First-principles data

Task: estimate the DFT (PBEsol) result for Al incorporated on the Ag sublattice in cubic Ag₃AsO₄ in P-43n, no. 218 (16.7% Al) (remark: doubtful: the average over energy may be far from the value at the Fermi level itself, and can even change the other way).
Answer: average DOS within approximately ±0.4 eV of the Fermi level 0.284 states/eV per atom

Task: estimate the mBEEF result for Co substituting for Pd in PdCuGaO4 in Imma (1 in 4) (remark: doubtful: it includes the strain energy of another functional's geometry).
Answer: substitution energy -2.04 eV

Task: estimate the r2SCAN+D3(BJ)-ATM result for rhombohedral VZrHfSe₆ in R3, no. 146.
Answer: average DOS within approximately ±0.4 eV of the Fermi level 0.371 states/eV per atom, spin polarization ratio near the Fermi energy 70.94 % and largest atomic spin magnetic moment 1.492 μB

Task: estimate the optPBE-vdW result for a slab model of the (001) surface of AlY₃Se₂ (about 13 Å thick (on the ordered crystal's own axes), with Lu for the outermost Y).
Answer: E_vac − E_F 3.28 eV

Task: estimate the HSE06 hybrid DFT result for rhombohedral TiLiNaTeO₆ in R3, no. 146.
Answer: enthalpy of formation -2.08 eV per atom

Q: What does DFT (PBEsol) give for the (001) surface of Ru6Al5P in Immm (12.5 Å film)?
A: The E_vac − E_F is 4.82 eV.

Task: estimate the OFR2 result for tetragonal Rh₆WMg in P4/mmm, no. 123.
Answer: average DOS within approximately ±0.4 eV of the Fermi level 0.849 states/eV per atom

Task: estimate the r2SCAN-L result for orthorhombic ordered In₀.₅Ga₀.₅Se in Imm2, no. 44 (remark: doubtful: it includes the strain energy of another functional's geometry).
Answer: enthalpy of formation -0.63 eV per atom

Task: estimate the r2SCAN meta-GGA result for Sn incorporated on the Sb sublattice in monoclinic In₇As₅Sb₂ in C2/m, no. 12 (1 in 4).
Answer: substitution energy 0.30 eV

Task: estimate the r2SCAN meta-GGA result for a slab model of the (001) surface of In₂PdCa (about 8 Å thick).
Answer: E_vac − E_F 3.92 eV

Task: estimate the v2-sregTM result for the (010) surface of CsHgBrI2 in P21/m (6.7 Å film).
Answer: electron affinity χ 3.53 eV

Q: What does r2SCAN+SOC give for Hg incorporated on the Ga sublattice in cubic BiGaZr₆ in Pm-3, no. 200 (1 in 4)?
A: The average DOS within approximately ±0.4 eV of the Fermi level is 1.105 states/eV per atom.

Task: estimate the r2SCAN meta-GGA result for P incorporated on the Te sublattice (5-fold site) in monoclinic Sc₄Te₄Se in C2/m, no. 12 (1 in 12).
Answer: substitution energy -0.29 eV

Q: What does AM05 give for rhombohedral Au₃Sr(11-20) surface in R-3m, no. 166 (9.3 Å film)?
A: The average DOS within approximately ±0.2 eV of the Fermi level is 0.292 states/eV per atom.

Q: What does DFT (PBEsol) give for Ta4Nb4Cr12CoNi3 in C2/m?
A: The Co–neighbour distance averaged over the 6 closest atoms is 2.457 Å and the Ni–neighbour distance averaged over the 6 closest atoms is 2.468 Å.

Q: What does HSE06 hybrid DFT give for a neutral Cd vacancy (site 4 of 4) in monoclinic SnCd₄S₃Te₂ in Cm, no. 8 (30-atom cell)?
A: The average DOS within approximately ±0.4 eV of the Fermi level is 0.189 states/eV per atom.